First-principles data

DFT-LDA predicts that ZnHg2SSe2 (P3m1) has a calculated bandgap energy of 0.00 eV.
optPBE-vdW predicts that CoPd4Ni8 (C2/m) has a calculated bandgap energy of 0.00 eV.